compound & symmetry & method & result \\
\hline
Ti4Ni15Cu & P4/mmm & DFT-r2SCAN & closest Ni–Cu contact distance 2.48 angstrom; minimum Ni–Ni interatomic distance 2.48 angstrom; closest Ti–Ni contact distance 2.49 angstrom \\
hafnium zirconium nickel phosphide HfZrNiP & P2$_1$/m, no. 11 & DFT-r2SCAN & closest Ni–P contact distance 2.29 angstrom; closest Hf–Ni contact distance 2.68 angstrom; closest Zr–Ni contact distance 2.68 angstrom \\
ordered Mg$_{2.5}$Zn$_{0.5}$Au$_2$ & P4/mmm, no. 123 & DFT-r2SCAN & closest Mg–Au contact distance 2.79 angstrom; closest Mg–Zn contact distance 2.85 angstrom \\
LaAuSnS & R-3m & r²SCAN+rVV10 & closest Au–Sn contact distance 2.71 angstrom; closest La–S contact distance 2.80 angstrom \\
Na3Ho2ErS6 & C2/m & DFT-r2SCAN & closest Er–S contact distance 2.72 angstrom; closest Ho–S contact distance 2.73 angstrom; closest Na–S contact distance 2.90 angstrom \\
C11H14N2O4 & P21 & r²SCAN+rVV10 & closest H–N contact distance 1.01 angstrom; closest C–H contact distance 1.08 angstrom; closest C–O contact distance 1.22 angstrom; closest O–N contact distance 1.23 angstrom; closest C–N contact distance 1.34 angstrom; minimum C–C interatomic distance 1.37 angstrom \\
cesium strontium mercury fluoride CsSrHgF$_6$ & Imma, no. 74 & DFT-r2SCAN & closest Hg–F contact distance 2.08 angstrom; closest Sr–F contact distance 2.39 angstrom; closest Cs–F contact distance 2.95 angstrom \\
Cu$_5$O(PO$_4$)$_3$ & P2$_1$/m, no. 11 & DFT-r2SCAN & closest P–O contact distance 1.49 angstrom; closest Cu–O contact distance 1.84 angstrom \\
sodium strontium uranium sulfide Na$_2$SrUS$_4$ & I$\bar{4}$m2, no. 119 & DFT-r2SCAN & closest U–S contact distance 2.63 angstrom; closest Na–S contact distance 2.85 angstrom; closest Sr–S contact distance 2.88 angstrom \\
sodium silver fluoride Na$_2$AgF$_4$ & P2$_1$/c, no. 14 & DFT-r2SCAN & closest Ag–F contact distance 2.09 angstrom; closest Na–F contact distance 2.24 angstrom \\
SrNi$_2$AsP & I4mm, no. 107 & DFT-r2SCAN & closest Ni–P contact distance 2.22 angstrom; closest Ni–As contact distance 2.34 angstrom; closest Sr–As contact distance 3.25 angstrom \\
Pt-Au compound Pt$_3$Au$_2$ & R$\bar{3}$m, no. 166 & DFT-r2SCAN & minimum Pt–Pt interatomic distance 2.80 angstrom; minimum Au–Au interatomic distance 2.81 angstrom \\
Y-Mg-Zn compound YMgZn$_5$ & Pnma, no. 62 & DFT-r2SCAN & minimum Zn–Zn interatomic distance 2.49 angstrom; closest Mg–Zn contact distance 2.74 angstrom; closest Y–Zn contact distance 2.99 angstrom \\
cobalt nickel indium nitride CoNi$_2$InN & P4/mmm, no. 123 & DFT-r2SCAN & closest Co–N contact distance 1.88 angstrom; closest Ni–N contact distance 1.94 angstrom; closest Ni–In contact distance 2.70 angstrom \\
Ti3VRh2 & P4/mmm & DFT-r2SCAN & closest Ti–Rh contact distance 2.65 angstrom; closest Ti–V contact distance 2.68 angstrom \\
holmium yttrium actinium oxide HoYAc$_2$O$_6$ & P2$_1$/c, no. 14 & DFT-r2SCAN & closest Ho–O contact distance 2.24 angstrom; closest Y–O contact distance 2.25 angstrom; closest Ac–O contact distance 2.47 angstrom \\